ScTiCu$_3$ [I4mm]; DFT (r2SCAN); formation energy from the elements -0.2 eV atom⁻¹
AlB$_3$O$_6$ [P6$_3$/m]; PBE0; formation energy from the elements -2.6 eV atom⁻¹
Nb8MoC9 [P-31m]; DFT (r2SCAN); formation energy from the elements -0.5 eV atom⁻¹
LiGaSi$_2$SeS [P$\bar{3}$m1]; r2SCAN+rVV10; formation energy from the elements -0.7 eV atom⁻¹